DFT results

## Ba-doped monoclinic ZrO₂ (P21/c) with Ba on 6.25% of cation sites and charge-compensating vacancies on 3.12% of O sites, ε_xx = ε_yy = 0% referred to the polar phase's (111) plane, this phase's own lowest-energy orientation, one SQS realization, Zr₃₀Ba₂O₆₂
LDA results
remark: not checked against measurements; the monoclinic phase is strongly distorted
ΔE vs. polar Pca21 film: 47.1 meV per formula unit

## Be substituted at the W position in non-crystalline W₃₆Si₁₄N₅₀, site average
r²SCAN results
remark: not checked against measurements; a learned potential made the glass
substitution energy relative to bulk Be and bulk W: -1.08 eV